First-principles data

[DFT-PBEsol] HgTlCl (space group P4/nmm), (100) facet, 8.7 Å film: surface energy = 0.21 J/m²
[HISS] Ti3GeO8 (space group P2), neutral point defect V(Ti) (site 1 of 3), 24-atom cell: calculated widest gap near the Fermi level = 2.074 eV, calculated gap between filled and empty levels = 2.074 eV, net spin moment of the cell = 4 μB, largest spin moment on one atom = 0.826 μB